Calculated properties

Task: estimate the rev-vdW-DF2//r2SCAN+rVV10 result for the reaction O-H* + Ru(dmbd)(CO)3 → O-Ru(CO)3(dmbd·H)* (Ru(dmbd)(CO)3 = tricarbonyl(2,3-dimethylbutadiene)ruthenium) on amorphous InGaZnO4 with 6.9 OH per nm² (1.16 nm² cell) (remark: not checked against measurements; one patch of a glass that a learned potential made; the slab has a lower form).
Answer: ΔE<sub>rxn</sub> (separated reactants → adsorbed products) 0.42 eV

Q: What does optB88-vdW//r2SCAN+rVV10 give for the reaction C4H9S* + H2 → BuSH + H* at a full inhibitor layer of butanethiol (bound by BuSH → C4H9S* + ½ H2; 6.1 per nm²) on W (110), bare (1.48 nm² supercell) (remark: r2SCAN+rVV10 missed its lab check on layers' densities and losses)?
A: The ΔE<sub>rxn</sub> (separated reactants → adsorbed products) is 0.73 eV, the reaction energy from the separated reactants to the separated products is 2.34 eV and the gaseous product desorption energy is 1.61 eV.

Q: What does r2SCAN+rVV10 give for the reaction [C4H9O3P]* + Ru(tmm)(CO)3 → [C4H9O3P]Ru(tmm)(CO)2* + CO (Ru(tmm)(CO)3 = tricarbonyl(trimethylenemethane)ruthenium) at a full inhibitor layer of butylphosphonic acid (bound by BuPO3H2 → PC4H10O3* + H*; 2.8 per nm²), less one molecule per cell, on (0001) surface of wurtzite CoO bearing 5.7 bridging OH groups per square nanometre, representing cobalt native oxide (1.40 nm² supercell) (remark: not checked against measurements)?
A: The ΔE<sub>rxn</sub> (separated reactants → adsorbed products) is 0.59 eV and the reaction energy from the separated reactants to the separated products is 0.73 eV.

Task: estimate the rev-vdW-DF2//r2SCAN+rVV10 result for the reaction Hf(MeCp)2Me2 → HfC13H17* + CH3* (Hf(MeCp)2Me2 = dimethylbis(methylcyclopentadienyl)hafnium) on amorphous MoO<sub>3</sub> with 4.1 OH/nm² (model of the native oxide on Mo) (1.46 nm² supercell) (remark: not checked against measurements; its electronic state is in doubt; one patch of a glass that a learned potential made; the path was followed in a higher electronic state; the product isn't quite the equation's).
Answer: ΔE<sub>rxn</sub> (separated reactants → adsorbed products) -1.88 eV

Q: What does optB88-vdW//r2SCAN+rVV10 give for the reaction Ru(cymene)(chd·H)* + H2 → RuH(cymene)(chd·H)* + H* (with that H on an atom that held the fragment) on amorphous Si3N4 with 4.3 NH2 and 4.3 NH per nm², carrying the product of N-H* + Ru(cymene)(chd) → N-Ru(cymene)(chd·H)* (1.16 nm² supercell) (remark: not checked against measurements; its edge-sharing tetrahedra may be unusually reactive; one patch of a glass that a learned potential made; the reference surface relaxed to a lower form; the slab has a lower form; the surface rearranged as it relaxed)?
A: The ΔE<sub>rxn</sub> (separated reactants → adsorbed products) is 0.28 eV.

Task: estimate the optB88-vdW//r2SCAN+rVV10 result for the reaction Ru(CO)3(chd·H)* + H2 → RuH(CO)3(chd·H)* + H* (with that H on an atom that held the fragment) on amorphous TiO2 with 4.1 OH per nm², carrying the product of O-H* + Ru(chd)(CO)3 → O-Ru(CO)3(chd·H)* (1.46 nm² supercell) (remark: not checked against measurements; one patch of a glass that a learned potential made).
Answer: ΔE<sub>rxn</sub> (separated reactants → adsorbed products) 0.24 eV

Q: What does rev-vdW-DF2//r2SCAN+rVV10 give for the reaction Mo(PhEt)2 → Mo(PhEt)* + PhEt (Mo(PhEt)2 = bis(ethylbenzene)molybdenum) on a-SiO<sub>2</sub> surface terminated by 4.1 Si-CH<sub>3</sub> nm⁻² (1.45 nm² supercell) (remark: not checked against measurements; may include the release of crowding strain; one patch of a glass that a learned potential made; the slab may have a lower form)?
A: The reaction energy from the separated reactants to the separated products is 2.25 eV.

Task: estimate the r2SCAN+rVV10 result for the reaction HfCp2Me2 → HfC11H13* + CH3* (HfCp2Me2 = bis(cyclopentadienyl)dimethylhafnium) at a full inhibitor layer of acetylacetone (enol) (bound by Hacac → C5H7O2* + ½ H2; 2.7 per nm²), less one molecule per cell, on Cu (111), bare (1.48 nm² supercell) (remark: not checked against measurements; the inhibitors move aside, over an unknown barrier).
Answer: ΔE<sub>rxn</sub> (separated reactants → adsorbed products) -0.68 eV